{"formula": "zincblende carborundum", "case": "nearest-neighbor C(Si)–N(C) pair, 3C polytype, charge 0, spin 1/2, about C3v symmetry, nucleus: C with 3 C at 1.56 Å, part of the defect and with the most spin", "xc": "r²SCAN on HSE06 geometries", "Voronoi spin population of the atom [electrons]": 0.431}
{"formula": "gaseous ZnMe(SMe)", "case": "name: (methanethiolato)(methyl)zinc", "xc": "binary-encounter-Bethe (BEB) theory on G0W0 levels//ωB97X-D3(BJ)", "remark": "not checked against measurements", "σ_ion (total, electron impact, 70 eV) [Å²]": 13.6, "σ_ion (total, electron impact, 100 eV) [Å²]": 13.2, "σ_ion (total, electron impact, 200 eV) [Å²]": 10.6, "σ_ion (total, electron impact, 500 eV) [Å²]": 6.48, "σ_ion (total, electron impact, 1000 eV) [Å²]": 4.04}
{"formula": "solid Au(C9H18N2)(hmds) (C9H18N2 has SMILES CC(C)N1[C-]=[N+](C(C)C)CC1)", "case": "molecular crystal, space group C2/c, 2 formula units per primitive cell", "xc": "rev-vdW-DF2", "remark": "this method missed its lab check on differences between like compounds", "zero-point energy change on sublimation [kJ mol⁻¹]": -4.5}
{"formula": "the reaction MoO2Br2* → MoOBr2* + O* on Mo(321) precovered with 5.4 Al per nm²", "case": "1.11 nm² cell", "xc": "harmonic transition-state theory on optB88-vdW//rev-vdW-DF2", "remark": "the same calculation in rev-vdW-DF2 missed its lab check on clean surfaces' barriers; may be too fast, as any rise to the separated fragments isn't counted", "common logarithm of the reaction probability per molecule striking the surface from the gas at 300 °C": 0.0}